Calculated properties

compound  system  theory  remark  result
cluster of 6 Nb atoms on a single layer of 1T-PtSe2  putative global minimum, unreacted with the surface  r2SCAN+rVV10  this method missed its lab check; an atom lies within the surface; includes the cost of undoing the adatoms' reaction with the surface; a much lower form may have been missed; a larger cell may hold a lower, longer shape; includes a reaction with the surface; rests on an intact structure that is metastable against reacting with the surface; the flat form isn't level  E_b = [n E_adatom/slab − E_cluster/slab − (n − 1) E_slab]/n -1.24 eV
a 2-atom Pt cluster on monolayer MoSe2  lowest form found, unreacted with the surface  r2SCAN+rVV10  this method missed its lab check; the flat form isn't level  E_b = [n E_adatom/slab − E_cluster/slab − (n − 1) E_slab]/n 0.12 eV; single-atom removal energy, referenced to an isolated adatom on the surface 0.24 eV; ΔE per atom relative to bulk metal 3.02 eV; binding energy per atom relative to free atoms (positive = bound) 3.09 eV
cluster of 6 Zn atoms on Rh(111)  putative global minimum, unreacted with the surface  GGA-PBEsol  the same calculation in r2SCAN+rVV10 missed its lab check; a larger cell may hold a lower, longer shape  E_b = [n E_adatom/slab − E_cluster/slab − (n − 1) E_slab]/n 0.18 eV; single-atom removal energy, referenced to an isolated adatom on the surface 0.37 eV; ΔE per atom relative to bulk metal -0.61 eV; binding energy per atom relative to free atoms (positive = bound) 2.19 eV; energy required to break up into separate 4- and 2-atom clusters on the surface 0.62 eV; energy required to break up into separate 3- and 3-atom clusters on the surface 0.51 eV
palladium cluster (n = 4) on a bare RuAl(110) substrate  putative global minimum, unreacted with the surface  RPBE  the same calculation in r2SCAN+rVV10 missed its lab check  E_b = [n E_adatom/slab − E_cluster/slab − (n − 1) E_slab]/n 0.05 eV; single-atom removal energy, referenced to an isolated adatom on the surface 0.13 eV; binding energy per atom relative to free atoms (positive = bound) 3.31 eV; energy required to break up into separate 2- and 2-atom clusters on the surface 0.19 eV
a 2-atom Mg cluster on bare monoclinic HfO2(-111)  lowest form found, unreacted with the surface  r2SCAN+rVV10  this method missed its lab check; rests on an intact structure that is metastable against reacting with the surface  E_b = [n E_adatom/slab − E_cluster/slab − (n − 1) E_slab]/n 0.07 eV; single-atom removal energy, referenced to an isolated adatom on the surface 0.15 eV
Zn_2 on W(110)-(2×1)-O (0.5 ML, threefold hollow sites)  putative global minimum, unreacted with the surface  RPBE  the same calculation in r2SCAN+rVV10 missed its lab check  E_b = [n E_adatom/slab − E_cluster/slab − (n − 1) E_slab]/n 0.11 eV; single-atom removal energy, referenced to an isolated adatom on the surface 0.22 eV; ΔE per atom relative to bulk metal 0.27 eV; binding energy per atom relative to free atoms (positive = bound) 0.47 eV
2-atom Bi cluster on θ-TaN(0001) with a full layer of NH in the sites of the next N  putative global minimum, unreacted with the surface  RPBE  the same calculation in r2SCAN+rVV10 missed its lab check; the intact adatom is only metastable; an idealized termination  E_b = [n E_adatom/slab − E_cluster/slab − (n − 1) E_slab]/n 1.19 eV; single-atom removal energy, referenced to an isolated adatom on the surface 2.38 eV
a 2-atom Fe cluster on bare wurtzite ZnO(10-10)  lowest form found, unreacted with the surface  HSE06+D3(BJ)//r2SCAN+rVV10  the same calculation in r2SCAN+rVV10 missed its lab check; rests on an intact structure that is metastable against reacting with the surface; the program warned about an electronic state  E_b = [n E_adatom/slab − E_cluster/slab − (n − 1) E_slab]/n 0.04 eV; single-atom removal energy, referenced to an isolated adatom on the surface 0.09 eV; binding energy per atom relative to free atoms (positive = bound) 2.30 eV